Computed values

According to rev-vdW-DF2, the band of the bend of OH bonded to Ru and Si (one mode per cell) at the reacting site before the step O-Ru(C5H5)* + H2O → O-Ru(OH)* + CpH (earlier: RuCp2 binds at O-H and loses Cp as CpH) on Q³ α-cristobalite SiO<sub>2</sub>(101) surface (4.9 SiOH nm⁻²) (1.6 nm² surface cell) (remark: such values missed their lab check in r2SCAN+rVV10) has a harmonic wavenumber of 955 cm-1.
At the DFT-PBEsol level, the band of the Si-H stretch of SiH bonded to three Si (2 modes per cell) beside the reacting site before the step Ge2H6(g) → GeH3* + GeH3* (at two bonded surface atoms (bare Si and bare Ge)) on otherwise H-terminated Si(110) (1.3 nm² surface cell) shows a harmonic wavenumber (intensity-weighted mean) of 2081 cm-1.
According to r2SCAN+rVV10, the band of the symmetric S-O stretch of O bonded to Hf and S (mixed with the skeletal bend at S bonded to C and three O; one mode per cell) at the reacting site after the step OH* + MeSO3H → O3SMe* + H2O on hydroxylated monoclinic HfO2(-111), with 2.3 terminal OH and 2.3 bridging OH per nm² (1.3 nm² cell) (remark: such values missed their lab check in r2SCAN+rVV10; the product may have lower forms) has a harmonic wavenumber of 1032 cm-1 and a harmonic wavenumber with D in place of H of 1001 cm-1.
According to DFT-r2SCAN, the Ge–Mg complex (Ge<sub>Ga</sub>–Mg<sub>Ga</sub>) in wurtzite gallium mononitride (No. 186) (charge 0, C1 symmetry, local vibrational mode: the 4th highest of 4, in a phonon gap) (remark: its lab check passed, but had no case like this) has a harmonic wavenumber of 365 cm-1 and a harmonic wavenumber (²⁶Mg in place of ²⁴Mg at the defect's Mg) of 360 cm-1.